First-principles data

formula & space group & system & functional & remark & result \\
\hline
gas-phase reaction SeMe(SiMe3) → SeMe + SiMe3 & - & - & a collision-limit estimate on CCSD(T)//PBE0-D3(BJ) & not checked against measurements & maximum possible log10 k∞ at 200 °C, k∞ in s⁻¹ -18.4; maximum possible log10 k∞ at 300 °C, k∞ in s⁻¹ -12.1; maximum possible log10 k∞ at 400 °C, k∞ in s⁻¹ -7.6 \\
Cl-covered Si(001)-2×1, strained by +1.5% in its plane & - & reaction H(g) + Cl* → HCl(g) (abstraction by a radical) at a surface Si atom, 2.44 nm² cell & transition-state theory on HSE06-D3(BJ)//r2SCAN+rVV10 with a CCSD(T) cluster correction & r2SCAN+rVV10 missed its lab check on barriers & common logarithm of the barrier-crossing frequency per free site, in s⁻¹, from the gas at 1 Torr and 400 °C 2.2; common logarithm of the barrier-crossing frequency per free site, in s⁻¹, from the gas at 1 Torr and 600 °C 3.1; common logarithm of the barrier-crossing frequency per free site, in s⁻¹, from the gas at 1 Torr and 800 °C 3.7; common logarithm of the barrier-crossing frequency per free site, in s⁻¹, from the gas at 1 Torr and 1000 °C 4.1 \\
cubic Y2O3 & Ia-3 & Al on Y's site next to interstitial H, charge +1, C1 symmetry, local vibrational mode: the 2nd highest of 6, a bend or wag of H across its bond to O & r²SCAN & the structure may be metastable in r2SCAN & harmonic wavenumber ν̃ 1014 1/cm; harmonic frequency with the defect's H replaced by D 741 1/cm \\
a-InGaZnO (In:Ga:Zn = 3:2:1) & - & In atom (neighbours O at 2.05, 2.10, 2.11, 2.18 and 2.38 Å; nearest metal In at 3.10 Å; 3.86 Å from the defect) at an O vacancy (charge +1; the missing O was bonded to 2 In and 1 Ga; nearest metals In at 1.8 Å, In at 2.1 Å, Ga at 2.3 Å, In at 3.0 Å and Ga at 3.4 Å) & LAK on r2SCAN geometries & not checked against measurements; a learned potential made the glass; it may ionize in a larger cell; the isotropic part lacks core polarization; this form is never the stable one in HSE06 & isotropic hyperfine constant A_iso of ¹¹⁵In 48.0 MHz; principal hyperfine parameter Aii of ¹¹⁵In (smallest in magnitude) 47.1 MHz; second-strongest principal hyperfine coupling to the indium-115 nucleus 47.3 MHz; principal ¹¹⁵In hyperfine coupling constant of greatest magnitude 49.7 MHz \\